Simulation summary

La2HfO5 (Pnma) by DFT-r2SCAN => high-frequency relative permittivity 3.93, lattice contribution to the static dielectric constant 11.0, n 1.98, birefringence 0.029, sub-bandgap reflectance 0.108, electronic polarizability volume 15.5 Å³ per formula unit
BaLaSe2F (P4/nmm) by r2SCAN+rVV10 and r2SCAN => strongest IR peak position 203 cm^-1, intensity of the strongest IR band 398 km/mol, total IR intensity 1488 km/mol, highest infrared-active longitudinal optical mode frequency 344 cm^-1
fergusonite YNbO4 (C2/c) by DFT-r2SCAN => one-dimensional r.m.s. amplitude of vibration of yttrium atoms at 298 K 0.066 angstrom, one-dimensional r.m.s. amplitude of vibration of niobium atoms at 298 K 0.063 angstrom, one-dimensional r.m.s. amplitude of vibration of oxygen atoms at 298 K 0.082 angstrom
C49 ZrSi2 by DFT-r2SCAN => average on-site IFC (Zr) 222 N/m, average on-site IFC (Si) 148 N/m